| compound | symmetry | method | net magnetic moment μ [μ_B/atom] |
|---|---|---|---|
| Be1 O3 Th1 | Pm-3m | r2SCAN | 0.00 |
| Br4 In4 Sn1 Te1 | Immm | HSEsol | 0.00 |
| chalcopyrite CuInS2 | I-42d | PBE | 0.00 |
| F4 Li1 Mn1 | P21/c | HSE06+D3 | 0.00 |
| As1 Sc1 Th1 | I4/mmm | r2SCAN | 0.00 |
| Ag1 I5 Li4 | R3m | HSEsol | 0.00 |
| Ga2 Ir1 O6 | P42/mnm | r2SCAN | 0.00 |
| B1 Ba1 Cl1 O2 | P21 | r2SCAN+rVV10 | 0.00 |